DFT results

bare W(110), surface W atom (bonded to 10 W, and to 2 C of the adsorbate; 0.1 Å above the adsorbate-free surface's top heavy atom; one of 2 alike) beside intact adsorbed benzene, coverage 0.88 per nm²; r2SCAN ΔSCF on r2SCAN+rVV10 geometries (remark: its lab check passed, but had no case like this); BE(W 4f7/2) relative to the Fermi edge with single-line experimental calibration: 31.21 eV; W 4f7/2 binding energy shift relative to the substrate peak: -0.18 eV; W 4f7/2 initial-state shift vs. the substrate line: -0.11 eV; W 4f7/2 XPS shift due to final-state effects, measured from the substrate's own peak: -0.07 eV